(100)-oriented tetragonal SrAgZnSi₂ surface (I4̄m2, No. 119), 4.3 Å film
functional: HSE03
remark: doubtful
DOS near EF (about ±0.2 eV): 0.298 states/eV per atom

(001)-oriented tetragonal KTlCl₄ surface (I4₁/a, No. 88), 11.3 Å film
functional: HSE06
IP: 8.67 eV

monoclinic Nb₁₀LiGa₇ (Cm, No. 8), close pair
functional: HSE06
remark: doubtful: it includes the strain energy of another functional's geometry
E(pair) − E(isolated defects): -1.084 eV

monoclinic MoVS₂Se₂ (Pm, No. 6), neutral Vac_Se center (site 3 of 4), 24-atom cell
functional: PBEsol+DMFT
maximum dynamically screened moment of a d shell in the paramagnetic state: 0.252 Bohr magnetons
largest instantaneous d-shell moment m_inst: 1.852 Bohr magnetons

tetragonal ScTiCu₄GaAl (P4/mmm, No. 123), Pb_Al center, 1 in 4
functional: LDA
DOS near EF (about ±0.4 eV): 0.330 states/eV per atom

tetragonal LaScV₂O₈ (I4̄m2, No. 119)
functional: HSE06+BSE
remark: doubtful
lowest direct exciton binding energy: 0.801 eV
refractive index n at 589 nm with electron-hole interaction: 2.222

(101̄0)-oriented trigonal Rb₂LiCrBr₆ surface (P3̄m1, No. 164), 6.3 Å film
functional: PBEsol+SOC
remark: doubtful: it includes the strain energy of another functional's geometry
surface energy: 0.10 J/m2

hexagonal Ti₅Ge₃ (P6₃/mcm, No. 193), Ni_Ge center, 1 in 12
functional: HSE06
substitution energy E_sub: 1.89 eV